At the HSE06 on r2SCAN geometries level, a Zn atom (bonded to 4 O; 2.10 Å from the defect) at an O vacancy holding one H (charge +1; as H on metal; the missing O was bonded to 1 Ga and 2 Zn; nearest metals Ga at 1.7 Å, Zn at 2.0 Å, Zn at 2.1 Å, Ga at 3.0 Å and Zn at 3.4 Å) in amorphous Ga-Zn-O with Ga:Zn = 1:2 (remark: such values missed their lab check; a learned potential made the glass) shows a quadrupole coupling C_Q of ⁶⁷Zn of 29.5 MHz.

At the HSE06 on r2SCAN geometries level, a Zn atom (neighbours O at 1.86, 1.88 and 1.93 Å; nearest metal Zn at 2.86 Å; 2.34 Å from the defect) at an O vacancy (charge +2; the missing O was bonded to 2 In and 2 Zn; nearest metals Zn at 2.1 Å, Zn at 2.3 Å, In at 2.4 Å, In at 2.4 Å and Zn at 2.8 Å) in amorphous In-Zn-O with In:Zn = 1:2 (remark: such values missed their lab check; a learned potential made the glass; includes a lasting rearrangement of the glass) shows a quadrupole coupling C_Q of ⁶⁷Zn of 52.6 MHz and a field-gradient asymmetry η of 0.44.